Relaxed structures from a DFT study of Ge on Si's site near the interface of amorphous SiO2 on amorphous InGaZnO4

They can include metastable forms and reference structures, such as a clean host or a free molecule. Learned potentials proposed many of the starting structures, and made any amorphous part.

A periodic cell (Ga20GeIn20O150Si34Zn20, charge +1, net moment 1 μB), relaxed in r2SCAN:
245
Lattice="11 0 0 0 11 0 0 0 26.3236" pbc="T T T"
O 6.885 4.553 0.024
Si 9.354 10.111 0.107
O 4.737 10.291 0.142
O 7.657 9.984 0.175
O 6.734 1.898 0.445
O 9.79 0.566 0.532
O 1.581 7.46 0.529
Zn 8.849 2.157 0.633
O 4.651 3.756 0.61
Zn 0.474 5.782 0.589
Ga 6.3 0.154 0.745
O 2.15 2.5 0.743
O 2.072 10.406 0.827
In 5.427 5.812 0.958
O 9.576 6.011 1.043
O 10.04 9.028 1.137
O 6.673 7.484 1.175
In 8.674 7.591 1.91
Ga 0.948 8.75 1.881
Zn 3.023 3.879 1.974
In 1.883 1.005 2.207
O 9.076 3.241 2.212
O 1.09 4.737 2.21
O 6.08 10.8 2.515
O 4.325 5.424 2.702
Zn 4.624 9.4 2.677
O 2.727 8.473 2.838
Ga 10.717 3.626 2.891
O 10.981 7.508 3.092
O 6.035 2.859 3.201
O 0.742 10.268 3.159
O 3.513 10.948 3.332
O 0.495 2.047 3.399
Zn 7.884 2.475 3.475
O 3.18 2.558 3.455
O 8.19 8.562 3.691
Ga 5.573 4.527 3.804
Zn 3.689 7.014 3.751
O 7.037 5.644 3.927
Zn 0.829 5.934 3.88
Zn 7.415 10.297 3.887
In 5.042 1.22 4.008
Ga 2.258 9.847 4.16
O 8.571 0.834 4.26
O 5.157 8.25 4.252
O 10.389 4.551 4.526
In 10.654 0.619 4.694
In 9.983 8.187 4.806
O 2.43 6.162 4.941
Zn 6.848 7.423 4.865
Ga 2.566 2.23 5.165
O 6.171 10.918 5.307
O 1.773 0.583 5.429
In 8.427 4.953 5.37
O 4.79 4.613 5.47
O 7.296 3.177 5.638
O 2.686 9.022 5.718
O 10.63 9.837 5.788
O 4.274 1.913 5.939
O 8.607 6.973 5.885
Zn 5.03 9.328 5.965
O 0.2 7.003 6.129
O 10.085 1.885 6.336
O 1.883 3.566 6.299
Zn 10.877 3.671 6.347
Ga 3.17 5.001 6.28
In 7.9 1.242 6.372
Ga 1.906 7.536 6.505
Ga 5.648 3.518 6.746
O 6.218 7.954 6.934
O 9.426 4.772 7.311
In 2.033 10.499 7.261
O 3.025 6.401 7.45
O 8.219 10.5 7.44
Ga 10 6.63 7.525
O 4.272 10.171 7.59
Ga 4.542 0.988 7.656
O 6.156 1.855 7.686
O 6.563 4.901 7.743
Zn 10.076 9.824 7.657
O 4.007 3.915 7.896
Ga 7.531 8.848 7.853
O 1.571 8.626 8.177
O 2.794 1.269 8.29
Zn 10.363 1.663 8.331
Zn 5.656 6.636 8.346
O 9.212 8.129 8.331
Ga 2.39 3.06 8.418
O 0.358 0.023 8.454
O 8.491 2.209 8.561
Ga 7.982 4.03 8.6
O 0.555 3.255 8.732
O 0.344 6.148 8.804
In 2.272 6.959 9.392
Ga 6.849 1.474 9.528
O 4.342 7.66 9.475
O 6.85 9.157 9.561
Ga 10.784 4.651 9.698
In 4.773 9.627 9.748
O 5.088 0.712 9.772
Zn 4.841 4.143 9.773
Zn 0.93 9.631 9.946
O 6.609 3.309 10.026
O 8.939 4.895 9.956
O 3.122 3.076 10.234
O 6.299 6.192 10.398
O 3.517 5.58 10.549
O 2.831 10.104 10.715
O 10.259 10.303 10.724
In 3.076 1.126 10.806
In 8.407 9.435 10.864
O 7.728 0.777 11.062
O 1.386 8.014 11.091
Ga 7.936 5.925 11.166
O 0.598 4.991 11.318
Ga 4.775 6.788 11.273
O 9.871 2.63 11.39
Ga 10.475 0.898 11.642
Zn 2.458 4.296 11.559
O 8.991 7.351 11.632
In 7.859 2.855 11.809
O 1.222 1.459 11.86
O 4.756 8.537 12.028
In 0.174 6.89 12.351
O 5.736 2.632 12.493
O 7.591 4.794 12.585
Zn 10.867 3.796 12.691
In 2.688 8.969 12.694
O 7.525 9.419 12.765
O 3.597 1.091 12.919
O 4.534 5.817 13.06
O 9.899 0.062 13.269
Zn 7.867 0.293 13.264
O 2.166 6.973 13.443
Si 5.053 1.481 13.472
O 2.391 4.28 13.451
Ga 5.741 9.182 13.538
O 5.912 0.138 13.639
O 10.273 5.479 13.625
Zn 8.509 7.908 13.577
O 10.415 8.417 13.636
In 5.943 4.415 13.832
O 1.331 10.257 13.789
In 1.722 1.491 13.92
O 8.215 2.127 13.893
Si 3.074 5.692 13.901
Si 10.759 9.924 14.085
O 10.883 2.582 14.181
O 6.628 7.774 14.454
O 4.035 9.237 14.49
O 5.084 2.611 14.657
Si 9.426 2.517 14.923
Si 9.768 5.436 15.16
O 8.661 6.644 15.359
O 9.079 4.011 15.463
O 3.464 5.68 15.477
O 6.371 5.296 15.559
O 10.279 10.057 15.628
Si 7.018 6.736 15.657
O 2.399 1.851 15.76
O 0.016 5.667 16.137
Si 4.026 9.614 16.092
O 9.568 1.527 16.183
O 5.332 10.543 16.276
O 2.711 10.396 16.602
O 7.847 10.645 16.578
Si 9.426 10.984 16.644
O 4.387 3.691 16.986
Si 3.601 5.096 16.989
O 4.237 8.339 17.041
Si 2.509 0.954 17.08
O 6.694 7.356 17.106
Si 6.458 0.133 17.26
O 6.276 1.745 17.284
O 2.095 4.922 17.575
Si 0.579 5.483 17.63
Si 4.961 2.495 17.894
Si 5.273 7.441 17.9
O 1.204 1.094 18.014
O 3.778 1.392 18.004
O 4.49 6.032 17.985
O 9.97 10.752 18.137
O 0.566 6.963 18.288
O 10.611 4.508 18.493
O 6.339 10.571 18.773
Si 10.956 0.743 18.962
O 10.064 2.051 19.29
O 5.44 3.04 19.345
O 5.692 8.079 19.334
O 2.569 7.998 19.683
Si 10.344 3.557 19.777
Si 1.074 7.368 19.755
Si 5.781 9.602 19.933
O 0.469 0.062 20.323
O 3.058 4.221 20.287
O 0.099 8.461 20.437
O 4.248 9.927 20.354
Ge 4.715 3.901 20.643
O 0.657 3.486 20.711
O 9.108 4.099 20.698
O 1.122 6.044 20.677
O 5.412 5.471 20.901
Si 3.28 8.77 20.927
Si 1.725 4.612 21.1
Si 0.591 9.769 21.272
O 6.635 9.765 21.289
O 4.047 7.658 21.832
O 2.115 9.508 21.766
O 4.839 2.983 22.11
Si 5.061 6.441 22.149
Si 8.792 3.972 22.281
O 7.466 3.081 22.517
O 6.49 7.045 22.554
O 10.731 9.981 22.598
O 1.983 4.68 22.685
Si 6.677 10.37 22.813
O 6.023 0.846 22.885
O 8.944 8.072 22.883
Si 6.059 2.441 23.023
O 10.113 3.402 23.023
O 8.545 5.428 23.012
O 8.252 10.615 23.13
Si 7.907 6.908 23.27
O 4.42 5.536 23.363
Si 9.423 9.549 23.396
Si 2.96 5.031 23.908
O 6.004 9.41 23.904
O 5.776 2.882 24.56
Si 10.559 3.423 24.586
O 2.39 6.322 24.728
O 0.738 2.342 24.823
O 2.982 3.675 24.812
O 7.668 6.947 24.888
O 9.767 9.547 24.968
O 2.852 9.067 25.098
O 2.987 0.901 25.161
O 10.903 4.915 25.18
Si 2.243 2.352 25.444
O 9.133 3.156 25.356
In 8.725 5.254 25.683
Si 2.778 7.55 25.715
In 6.214 8.445 25.659
Si 3.15 10.453 25.927
Si 5.952 3.212 26.129
O 4.334 7.266 26.196

A periodic cell (Ga20GeIn20O150Si34Zn20), relaxed in HSE06:
245
Lattice="11 0 0 0 11 0 0 0 26.3236" pbc="T T T"
O 6.873 4.563 0.012
O 4.774 10.333 0
Si 9.324 10.092 0.098
O 7.634 9.977 0.184
O 9.768 0.559 0.43
O 6.726 1.905 0.447
O 1.563 7.497 0.515
Zn 8.851 2.158 0.604
O 4.649 3.766 0.58
Zn 0.44 5.81 0.588
Ga 6.28 0.161 0.726
O 2.164 2.514 0.714
O 2.155 10.466 0.81
In 5.391 5.812 0.926
O 9.537 6.052 1.006
O 6.651 7.466 1.118
O 10.006 9.045 1.159
In 8.623 7.611 1.873
Ga 0.935 8.72 1.92
Zn 2.994 3.88 1.98
In 1.904 1.015 2.192
O 9.049 3.235 2.189
O 1.049 4.737 2.192
O 6.042 10.775 2.482
O 4.316 5.417 2.681
Zn 4.608 9.39 2.744
O 2.719 8.47 2.847
Ga 10.688 3.614 2.869
O 10.977 7.491 3.093
O 0.747 10.259 3.115
O 5.985 2.838 3.2
O 0.436 2.007 3.306
O 3.116 2.537 3.439
O 3.505 10.944 3.356
Zn 7.851 2.501 3.472
O 8.165 8.557 3.65
Ga 5.543 4.51 3.803
Zn 3.659 6.998 3.765
O 7.008 5.61 3.927
Zn 0.8 5.907 3.905
Zn 7.409 10.305 3.857
In 5.031 1.201 4.023
O 8.548 0.847 4.24
Ga 2.23 9.861 4.166
O 5.138 8.216 4.28
O 10.357 4.527 4.503
In 10.63 0.624 4.649
In 9.95 8.168 4.776
O 2.413 6.138 4.945
Zn 6.84 7.399 4.853
Ga 2.548 2.203 5.171
O 6.164 10.892 5.272
O 1.727 0.56 5.397
In 8.409 4.947 5.377
O 4.753 4.577 5.464
O 7.294 3.172 5.597
O 2.616 9.016 5.714
O 10.539 9.847 5.715
O 8.586 6.96 5.821
O 4.242 1.877 5.904
Zn 5.061 9.318 5.987
O 0.183 7.02 6.108
O 10.102 1.865 6.306
O 1.86 3.559 6.257
Zn 10.865 3.658 6.337
Ga 3.142 4.977 6.295
In 7.925 1.259 6.36
Ga 1.885 7.529 6.525
Ga 5.642 3.529 6.747
O 6.232 7.957 6.973
O 9.442 4.794 7.286
In 1.991 10.487 7.257
O 2.986 6.379 7.455
Ga 10.011 6.63 7.512
O 8.17 10.522 7.458
Ga 4.493 0.976 7.647
O 6.119 1.843 7.604
Zn 10.035 9.832 7.594
O 4.24 10.154 7.566
O 6.581 4.914 7.687
O 3.984 3.889 7.902
Ga 7.526 8.858 7.901
O 2.732 1.262 8.176
O 1.582 8.623 8.187
Zn 10.353 1.658 8.34
O 9.216 8.13 8.257
O 8.476 2.233 8.445
Zn 5.7 6.631 8.397
Ga 2.384 3.021 8.459
O 0.306 10.984 8.451
Ga 7.959 4.033 8.605
O 0.551 3.259 8.739
O 0.359 6.165 8.789
Ga 6.796 1.491 9.4
In 2.289 6.971 9.405
O 4.351 7.64 9.502
O 6.843 9.128 9.605
O 5.018 0.716 9.674
Ga 10.779 4.682 9.662
In 4.745 9.621 9.712
Zn 4.818 4.085 9.824
O 6.614 3.308 9.931
O 8.946 4.887 9.93
Zn 0.911 9.642 9.991
O 3.108 3.016 10.253
O 6.301 6.141 10.435
O 3.494 5.558 10.569
O 2.85 10.12 10.739
O 7.655 0.726 10.829
In 8.336 9.702 10.908
O 10.298 10.345 10.862
In 3.146 1.117 10.999
O 1.386 7.989 11.099
Ga 7.935 5.833 11.222
O 0.531 4.965 11.328
Ga 4.783 6.733 11.316
O 9.771 2.495 11.449
Zn 2.368 4.284 11.526
O 8.986 7.261 11.683
In 7.745 2.648 11.813
Ga 10.588 0.886 11.866
O 1.285 1.577 11.995
O 4.751 8.485 12.058
O 5.733 2.491 12.359
In 0.131 6.899 12.356
Zn 10.57 3.829 12.624
O 7.605 4.623 12.574
In 2.699 8.902 12.724
O 7.571 9.485 12.82
O 3.618 1.125 13.062
O 4.575 5.704 13.071
O 9.935 0.03 13.433
O 2.199 6.848 13.389
Si 5.123 1.535 13.545
O 2.467 4.164 13.458
Zn 8.511 7.896 13.534
Ga 5.755 9.19 13.529
O 5.932 0.129 13.685
O 10.249 5.487 13.66
O 10.405 8.373 13.709
O 1.376 10.115 13.748
Zn 7.914 0.192 13.781
In 5.967 4.22 13.887
Si 3.13 5.615 13.897
In 1.923 2.057 13.995
O 8.238 2.091 14.013
O 10.872 2.676 14.153
Si 10.849 9.861 14.155
O 6.664 7.759 14.403
O 4.085 9.196 14.51
O 5.106 2.547 14.774
Si 9.48 2.537 14.98
Si 9.764 5.446 15.199
O 8.657 6.633 15.415
O 9.109 4.014 15.547
O 6.364 5.299 15.518
O 3.44 5.627 15.483
Si 7.011 6.725 15.62
O 10.401 10.013 15.722
O 2.118 1.983 15.965
O 0.033 5.703 16.145
Si 4.062 9.653 16.078
O 9.729 1.53 16.213
O 5.408 10.52 16.287
O 2.762 10.492 16.503
O 7.923 10.733 16.46
Si 9.526 10.992 16.656
Si 3.599 5.11 17.015
O 6.655 7.394 17.042
Si 2.486 0.975 17.131
O 4.388 3.725 17.084
O 4.205 8.413 17.086
Si 6.534 0.15 17.228
O 6.324 1.749 17.315
O 2.095 4.972 17.616
Si 0.584 5.536 17.638
Si 4.989 2.488 17.894
Si 5.266 7.485 17.872
O 3.812 1.386 17.984
O 4.476 6.088 17.971
O 1.293 0.907 18.218
O 9.94 10.766 18.189
O 0.575 7.021 18.287
O 10.6 4.58 18.504
O 6.492 10.544 18.728
Si 10.937 0.725 19.04
O 10.105 2.094 19.246
O 5.74 8.09 19.307
O 5.471 2.99 19.368
O 2.605 8.095 19.63
Si 1.14 7.412 19.733
Si 10.334 3.595 19.755
Si 5.873 9.612 19.886
O 3.047 4.077 20.312
O 4.345 9.975 20.301
O 0.274 0.086 20.476
O 0.166 8.462 20.476
Ge 4.719 3.85 20.642
O 1.268 6.072 20.614
O 0.618 3.549 20.72
O 9.081 4.095 20.675
O 5.324 5.461 20.86
Si 3.337 8.851 20.864
Si 1.747 4.614 21.082
O 6.715 9.778 21.245
Si 0.619 9.771 21.326
O 2.191 9.628 21.692
O 4.062 7.713 21.776
O 4.877 2.966 22.122
Si 5.031 6.46 22.093
Si 8.795 3.973 22.261
O 7.49 3.067 22.516
O 6.484 7.015 22.474
O 1.966 4.722 22.67
O 10.854 9.834 22.724
O 8.931 8.045 22.847
Si 6.775 10.365 22.769
O 6.099 0.827 22.886
Si 6.095 2.421 23.026
O 10.116 3.422 23.008
O 8.534 5.425 22.977
O 8.358 10.609 23.055
Si 7.88 6.895 23.226
O 4.386 5.59 23.328
Si 9.455 9.487 23.401
O 6.134 9.376 23.847
Si 2.939 5.077 23.889
O 5.8 2.865 24.557
Si 10.553 3.462 24.57
O 2.372 6.363 24.714
O 0.736 2.392 24.812
O 2.973 3.721 24.79
O 7.622 6.924 24.836
O 9.697 9.447 24.986
O 2.978 0.942 25.1
O 2.837 9.102 25.074
O 10.877 4.955 25.161
O 9.133 3.19 25.342
Si 2.245 2.389 25.419
In 6.204 8.457 25.628
In 8.7 5.273 25.662
Si 2.758 7.592 25.701
Si 3.169 10.501 25.876
Si 5.956 3.217 26.122
O 4.311 7.291 26.179

A periodic cell (Ga20GeIn20O150Si34Zn20, charge -1, net moment 1 μB), relaxed in HSE06:
245
Lattice="11 0 0 0 11 0 0 0 26.3236" pbc="T T T"
Si 9.319 10.084 0.096
O 7.631 9.989 0.168
O 9.778 0.554 0.395
O 6.734 1.911 0.436
O 1.556 7.508 0.503
Zn 8.86 2.149 0.598
O 4.644 3.76 0.572
Zn 0.449 5.812 0.586
Ga 6.279 0.169 0.724
O 2.152 2.524 0.704
O 2.17 10.489 0.8
In 5.385 5.819 0.937
O 9.552 6.047 1.014
O 6.665 7.461 1.109
O 9.992 9.042 1.164
In 8.629 7.591 1.911
Ga 0.916 8.711 1.934
Zn 2.985 3.889 1.984
In 1.905 1.021 2.192
O 9.047 3.24 2.171
O 1.05 4.744 2.187
O 6.038 10.779 2.477
O 4.299 5.415 2.681
Zn 4.606 9.387 2.744
O 2.693 8.468 2.846
Ga 10.685 3.619 2.861
O 10.952 7.488 3.1
O 0.739 10.264 3.109
O 5.983 2.849 3.192
O 0.428 2.009 3.296
O 3.111 2.536 3.433
O 3.503 10.94 3.354
Zn 7.848 2.506 3.461
O 8.155 8.556 3.678
Ga 5.541 4.521 3.803
Zn 3.648 7 3.761
O 7.006 5.626 3.925
Zn 0.792 5.91 3.91
Zn 7.401 10.307 3.858
In 5.028 1.209 4.018
O 8.545 0.851 4.229
Ga 2.223 9.864 4.163
O 5.123 8.218 4.277
O 10.358 4.528 4.499
In 10.623 0.627 4.645
In 9.942 8.175 4.799
Zn 6.828 7.403 4.873
O 2.404 6.145 4.951
Ga 2.541 2.21 5.167
O 6.159 10.901 5.275
O 1.722 0.567 5.39
In 8.408 4.947 5.371
O 4.748 4.584 5.465
O 7.282 3.176 5.605
O 2.611 9.022 5.716
O 10.558 9.852 5.731
O 4.234 1.883 5.903
O 8.587 6.957 5.856
Zn 5.047 9.324 5.977
O 0.179 7.02 6.122
O 10.092 1.864 6.307
O 1.854 3.562 6.263
Zn 10.857 3.657 6.331
Ga 3.136 4.98 6.296
In 7.909 1.254 6.351
Ga 1.884 7.532 6.527
Ga 5.639 3.531 6.745
O 6.217 7.955 6.962
In 1.971 10.493 7.25
O 9.435 4.786 7.3
O 2.987 6.382 7.459
Ga 9.992 6.632 7.516
O 8.16 10.522 7.463
Ga 4.483 0.98 7.638
O 6.109 1.841 7.61
Zn 10.024 9.837 7.603
O 4.233 10.158 7.565
O 6.569 4.912 7.703
O 3.978 3.89 7.906
Ga 7.517 8.852 7.889
O 2.726 1.26 8.184
O 1.587 8.627 8.199
Zn 10.345 1.661 8.336
O 9.207 8.136 8.282
Zn 5.682 6.627 8.384
O 8.467 2.227 8.454
Ga 2.377 3.021 8.461
O 0.299 10.987 8.463
Ga 7.96 4.031 8.599
O 0.546 3.254 8.752
O 0.346 6.171 8.803
Ga 6.792 1.485 9.398
In 2.283 6.963 9.408
O 4.347 7.634 9.51
O 6.827 9.123 9.594
O 5.013 0.717 9.685
Ga 10.774 4.68 9.664
In 4.733 9.622 9.689
Zn 4.816 4.087 9.814
O 6.61 3.302 9.941
O 8.941 4.866 9.948
Zn 0.914 9.635 9.983
O 3.107 3.015 10.259
O 6.302 6.138 10.448
O 3.491 5.557 10.582
O 7.653 0.723 10.838
O 2.85 10.113 10.752
In 8.336 9.695 10.871
O 10.302 10.327 10.875
In 3.156 1.112 10.996
O 1.384 7.984 11.109
Ga 7.934 5.828 11.227
O 0.528 4.957 11.335
Ga 4.783 6.733 11.313
O 9.774 2.482 11.463
Zn 2.365 4.279 11.529
O 8.995 7.247 11.688
In 7.745 2.661 11.794
Ga 10.595 0.873 11.863
O 1.29 1.566 12.005
O 4.748 8.472 12.075
O 5.742 2.49 12.379
In 0.128 6.89 12.355
Zn 10.571 3.819 12.628
O 7.61 4.622 12.588
In 2.696 8.896 12.715
O 7.565 9.48 12.792
O 3.625 1.123 13.07
O 4.575 5.698 13.085
O 9.945 0.025 13.442
O 2.196 6.843 13.403
O 2.467 4.158 13.467
Zn 8.511 7.905 13.518
Ga 5.759 9.187 13.525
Si 5.128 1.531 13.557
O 5.939 0.124 13.698
Zn 7.922 0.199 13.711
O 10.248 5.476 13.668
O 10.402 8.364 13.72
O 1.383 10.1 13.768
In 5.967 4.216 13.888
Si 3.129 5.61 13.902
In 1.927 2.052 13.995
O 8.243 2.086 14.017
O 10.878 2.673 14.167
Si 10.852 9.851 14.162
O 6.688 7.771 14.416
O 4.095 9.193 14.52
O 5.109 2.541 14.79
Si 9.482 2.527 14.984
Si 9.767 5.434 15.205
O 8.667 6.62 15.441
O 6.362 5.305 15.519
O 3.436 5.625 15.493
O 9.113 4.003 15.561
Si 7.023 6.724 15.624
O 10.403 10.002 15.731
O 2.123 1.978 15.969
O 0.044 5.689 16.144
Si 4.071 9.652 16.081
O 9.729 1.52 16.221
O 5.41 10.524 16.301
O 2.769 10.487 16.513
O 7.929 10.719 16.494
Si 9.53 10.982 16.662
Si 3.603 5.112 17.021
Si 2.496 0.973 17.133
O 4.392 3.728 17.094
O 6.663 7.39 17.05
O 4.213 8.413 17.094
Si 6.539 0.151 17.239
O 6.335 1.752 17.323
O 2.101 4.976 17.631
Si 0.588 5.533 17.638
Si 4.998 2.488 17.896
Si 5.274 7.485 17.875
O 3.821 1.386 17.987
O 4.481 6.09 17.978
O 1.31 0.906 18.229
O 9.959 10.756 18.195
O 0.569 7.021 18.283
O 10.604 4.576 18.502
O 6.485 10.553 18.742
Si 10.95 0.719 19.042
O 10.116 2.087 19.242
O 5.745 8.091 19.311
O 5.475 2.987 19.373
O 2.6 8.096 19.626
Si 1.135 7.413 19.728
Si 10.339 3.589 19.751
Si 5.872 9.613 19.893
O 3.051 4.086 20.311
O 4.343 9.97 20.307
O 0.284 0.087 20.482
O 0.164 8.464 20.473
Ge 4.721 3.848 20.646
O 1.261 6.072 20.606
O 0.624 3.548 20.716
O 9.079 4.079 20.66
O 5.337 5.455 20.862
Si 3.335 8.844 20.865
Si 1.748 4.617 21.08
O 6.72 9.777 21.247
Si 0.619 9.768 21.33
O 2.19 9.619 21.696
O 4.058 7.7 21.767
O 4.872 2.956 22.119
Si 5.036 6.456 22.094
Si 8.789 3.971 22.248
O 7.484 3.065 22.503
O 6.483 7.024 22.47
O 1.967 4.733 22.664
O 10.854 9.831 22.727
O 8.932 8.047 22.829
Si 6.78 10.363 22.773
O 6.103 0.825 22.881
O 8.529 5.431 22.93
Si 6.093 2.419 23.026
O 10.11 3.423 22.996
O 8.364 10.609 23.055
Si 7.883 6.894 23.216
O 4.389 5.586 23.323
Si 9.454 9.48 23.403
O 6.142 9.368 23.843
Si 2.936 5.09 23.889
O 5.799 2.865 24.551
Si 10.55 3.471 24.561
O 2.373 6.386 24.695
O 0.737 2.403 24.791
O 2.968 3.736 24.786
O 7.636 6.916 24.823
O 9.692 9.424 24.985
O 2.977 0.958 25.079
O 10.876 4.964 25.144
O 2.836 9.117 25.064
O 9.134 3.194 25.334
Si 2.241 2.4 25.414
In 6.209 8.459 25.636
In 8.7 5.275 25.685
Si 2.756 7.609 25.698
Si 3.175 10.519 25.864
Si 5.954 3.22 26.12
O 4.306 7.3 26.174
O 6.864 4.57 26.321
O 4.781 10.353 26.293
